CuHg2GaSe4 in I-4, No. 82
functional: SevenNet-l3i5 (machine-learned potential)
lowest optical phonon frequency at Γ (imaginary shown as negative): 31.25 cm^-1

CsMgAgTe2 in I-4m2
functional: DFT-r2SCAN
harmonic average of the effective mass of holes over crystal directions: 0.531 m0